Simulation summary

HCl adsorbed on amorphous HfO2 with 6.7 OH per nm² (coverage 0.84 per nm², reacted: split into Cl (on Hf) and H (on O), 1 Cl-H bond opened) was studied in rev-vdW-DF2//r2SCAN+rVV10 (remark: not checked against measurements; one small patch, and a learned potential made the glass; other products may be lower), where its reactive adsorption energy E_ads vs. gas-phase adsorbate (more negative = stronger binding) equals -1.44 eV.
An In atom (bonded to 5 O; 3.89 Å from the defect) at interstitial H (charge -1; as H on metal; nearest metals Zn at 1.7 Å, In at 1.8 Å, Zn at 2.9 Å, Ga at 3.2 Å and In at 3.4 Å) in a-InGaZnO4 (cooling rate 270 K/ps) was studied in r2SCAN meta-GGA (remark: not checked against measurements; a learned potential made the glass; usually not the lowest form at this charge; includes a lasting rearrangement of the glass; without the cell's charged background, about 0.2 eV higher per unit of positive charge; with the core hole its sign may differ), where its initial-state In 1s core-level shift (CLS) from the mean In binding energy in the defect-free film equals -0.21 eV and its initial-state In 1s core-level shift (CLS) from the same atom's binding energy in the pristine structure equals -0.69 eV.
Within PBEsol (partly with r2SCAN force constants) + T-matrix and Boltzmann transport, the point defect Se_{Si} in diamond cubic Si (defects of charge +2, ignoring scattering from mobile carriers) (remark: the same calculation in r2SCAN missed its lab check on dopants that give free carriers; from a small supercell, whose images affect the defect strongly) is found to have a κ_lat(300 K) at a defect concentration of 1×10¹⁷ cm⁻³ of 131 W m-1 K-1, a lattice component of the thermal conductivity at 300 K with 1 × 10¹⁸ defects per cm³ of 129 W m-1 K-1, a lattice heat conductivity for 1 × 10¹⁹ defects per cubic centimeter at 300 K of 115 W m-1 K-1, a phonon thermal conductivity at 300 K and a defect density of 1 × 10²⁰ cm⁻³ of 75.3 W m-1 K-1 and a lattice thermal conductivity at 300 K for a defect concentration of 1 × 10²¹ cm⁻³ of 31.8 W m-1 K-1.
Within RPBE//rev-vdW-DF2, the loss of one F atom from adsorbed CF2C(O)CHC(CF)O to the Cu(111) surface, leaving CC(O)CHC(CF2)O* and F* (remark: not checked against measurements) is found to have a ΔrE for separately adsorbed species of -0.17 eV.
A free-standing (110) nanofilm (thickness 0.63 nm) of Al1 Rh1 (space group Pm-3m) (slab of 3 atomic layers, ordered N adlayer (8 atoms/nm²) on the top surface, 300 K, transport along [1-10]) was studied in RPBE on rescaled r2SCAN geometries (remark: not checked against measurements; functionals differ widely on its moments), where its ballistic conductance per unit width equals 4.75 G₀/nm, its ballistic conductance per unit cross-sectional area equals 0.575 ×10¹⁵ S/m², its ballistic conductance per unit area normalised by its bulk value equals 1.37, its (σ/τ)/(σ/τ)_bulk at equal constant τ equals 0.606 and its ballistic conductance relative to the clean film along the same crystal direction equals 0.868.
the gas-phase reaction AlCl2(OPh) → AlCl2 + OPh was studied in r2SCAN-D4//PBE0-D3(BJ) (remark: not checked against measurements), where its ΔH_diss(298 K) of the bond equals 374.0 kJ/mol.
the gas-phase dissociation CoCp(CO)(N2)⁺ → Co(CO)(N2)⁺ + Cp was studied in ωB97M-V//ωB97X-D3(BJ) (remark: not checked against measurements; the double hybrid and the other functionals disagree), where its reaction energy for dissociation at 0 K equals 2.94 eV.
(Zn, Hf)-codoped AlN in the rocksalt structure (16.7% and 16.7% of cation sites, respectively) (fully relaxed, single Al32Zn8Hf8N48 SQS) was studied in HSE06 on r2SCAN+rVV10 geometries (remark: this method missed its lab check), where its computed bandgap (counting any defect levels) equals 2.81 eV.
The reaction O-SiMe3* + N2O → O-SiMe2(OMe)* + N2 (oxidant's insertion; following O-H* + SiMe3(NMe2) → O-SiMe3* + HNMe2; the grafted Si is bonded to one O of the surface) on alpha-cristobalite SiO2 (101) surface, single silanol coverage 4.9 /nm² (cell cross-section 1.63 nm² parallel to the surface) was studied in transition-state theory on ωB97M-V//r2SCAN+rVV10 (remark: not checked against measurements), where its log10(rate/s⁻¹) per free site from the gas at 1 Torr, 100 °C equals -31.1, its log10(rate/s⁻¹) per free site from the gas at 1 Torr, 200 °C equals -24.1, its log10(rate/s⁻¹) per free site from the gas at 1 Torr, 300 °C equals -19.5, its log10(rate/s⁻¹) per free site from the gas at 1 Torr, 400 °C equals -16.2, its common logarithm of the rate constant in s⁻¹ for the adsorbed reactant to cross the barrier at 100 °C equals -24.9 and its common logarithm of the rate constant in s⁻¹ for the adsorbed reactant to cross the barrier at 200 °C equals -17.1.
Cleavage along a (0001) plane doped with Mg at Co sites in Co (space group P6_3/mmc) (4.78 Mg atoms/nm² (1 per 4 primitive surface cells), charge-neutral supercell, cleaved between atomic layers 1.98 Å apart) was studied in RPBE on rescaled PBEsol geometries (remark: not checked against measurements), where its relaxed work of separation W_sep (both surfaces combined) equals 2.87 J m⁻².
the surface reaction Ni(C2H5)Cl* + H* ⟶ NiCl* + C2H6* on the Al/Ni-terminated NiAl(110) slab was studied in r2SCAN+rVV10//rev-vdW-DF2 (remark: the same calculation in rev-vdW-DF2 missed its lab check; the saddle is only one stage's, and another may be higher; DFT didn't follow the whole path), where its activation energy Ea (reference: reactants adsorbed separately) equals 0.40 eV.
Within rev-vdW-DF2, substitutional defect H_Se in an unsupported 1T-ZrSe2 sheet one monolayer thick is found to have a favoured charge state q for EF in the middle of the gap of 1 e.
Within CCSD(T)//ωB97X-D3(BJ), the gas-phase dissociative ionization e⁻ + 1,4-C6H4F2 → C6H4F⁺ (SMILES Fc1cc[c]cc1) + F + 2 e⁻ (parent molecule: 1,4-difluorobenzene) is found to have a thermochemical reaction threshold ΔE(0 K) of 13.99 eV.
Within rev-vdW-DF2, CH/Ir(211) (1.09 nm² of surface per periodic cell) (remark: lies above a mixture of thinner and denser layers in rev-vdW-DF2) is found to have an adlayer formation energy per adsorbate at 13.7/nm², with gaseous CH4 and H2 as reference states of 1.15 eV.
H-decorated O vacancy near the interface of amorphous Al2O3 on amorphous InGaZnO4 (5.1 Å into the a-Al2O3 from interface 1) was studied in r2SCAN meta-GGA (remark: one site in one model; a nearby site is lower; a lower state of another sort isn't counted; a lower structure may be missing; the passivant doesn't stay bonded at the defect; not checked against measurements), where its ΔE of the passivation reaction with H2 molecules as reference, EF = midgap of a-InGaZnO4 (ΔE < 0 exothermic) equals -1.87 eV.
Within r2SCAN with semicore states, an In atom (bonded to 5 O at 2.07 to 2.54 Å) in amorphous In-Ga-Zn oxide (In:Ga:Zn = 3:1:2) (defect-free, quenched sample 2) (remark: such values missed their lab check, which had only other elements; a learned potential made the glass) is found to have a ¹¹⁵In quadrupolar coupling constant C_Q of 225 MHz.
Within r2SCAN+rVV10, NH3 adsorbed on TiN(111) with F occupying all sites of the next N layer (molecular adsorbate, areal density 1.08 nm⁻²) (remark: not checked against measurements; an idealized termination) is found to have an E_slab+ads − E_slab − E_ads,free of -0.16 eV.
Within r2SCAN with HSE06 band edges, Li on C's site in 3C-SiC (space group F-43m) (remark: a further charge may be stable) is found to have a most positive stable charge of 3 e and a lowest thermodynamically stable charge state of 0.00 e.
Within HSE06 on r2SCAN geometries, an O atom (bonded to 1 In and 2 Zn; 3.04 Å from the defect) at an O vacancy holding two H (charge 0; as two H on metals; the missing O was bonded to 3 In and 1 Zn; nearest metals Zn at 2.1 Å, In at 2.2 Å, In at 2.3 Å, In at 2.5 Å and Zn at 3.1 Å) in amorphous 4:2:3 indium-gallium-zinc oxide (remark: such values missed their lab check; a learned potential made the glass) is found to have a ¹⁷O quadrupolar coupling constant C_Q of 4.56 MHz.
Within r2SCAN+rVV10, the band of the Si-Si stretch of SiH3 bonded to Si (mixed with the motion of the slab's own bonds; 2 modes per cell) at the reacting site after the step Si2H6(g) → SiH3* + SiH3* (at the two atoms of one dimer (bare Si and bare Si)) on Si0.5Ge0.5(001)-(2×1) with all other surface sites capped by H (cell covering 2.5 square nanometres) (remark: the product may have lower forms) is found to have a mean bond distance of the stretching bonds of 2.333 Å, a Cartesian harmonic force constant k coupling the two atoms along their bond of 9.2 eV/Å² and a weight of the assigned motion in the band of 68 %.
The point defect Au_{Hf} in Hf1 O4 Zr1 (space group Pc) (ordered alloy, lowest-energy configuration for each charge state) was studied in r2SCAN meta-GGA (remark: not checked against measurements), where its ε(0/+) − Ev equals 0.69 eV, its pressure coefficient of ε(+1/0) − EV equals -9 meV/GPa and its pressure coefficient of the (+1/0) transition level relative to the conduction band, as depth below the CBM equals 22 meV/GPa.
Within r2SCAN-D4/SMD//B3LYP-D4, the aqueous cleavage of the Si-O bond of Si(OPO(OH)2)(OSiH3)2-OSiH3 (a cluster model of SiO2) by water (helped by H3PO4) (1 M etchant, 3 more waters treated explicitly, associative channel) (remark: this method missed its lab check) is found to have a Gibbs energy ΔG of the post-reactive complex relative to the reactants at infinite separation (25 °C) of 1.1 kJ/mol.
Within DD-r2SCAN, O on N's site next to interstitial N in wurtzite GaN (space group P63mc) (in its lowest form at each charge) (remark: not checked against measurements) is found to have a relaxation volume in charge state 0 of 10.2 Å³, a biaxial strain coefficient of the formation energy, (001) plane, tensile strain positive, charge state q = 0 of -106 meV/%, a dE_f/dε for uniaxial stress ∥ [100] (ε > 0 in tension, q = 0, min. over orientations) of -54 meV/% and a maximum ∂E_form/∂ε over orientations, uniaxial tension along [100] with lateral relaxation, charge state 0 of 2 meV/%.
Ge-substituted Al3Ta(110) (Al-terminated, one Al → Ge, site depth 4.0 Å) was studied in r2SCAN+rVV10 on rescaled rev-vdW-DF2 geometries (remark: the same calculation in rev-vdW-DF2 missed its lab check on pure metals), where its substitutional formation energy E_form (Ge supplied by solid germanium, Al removed to solid aluminum) equals 0.45 eV.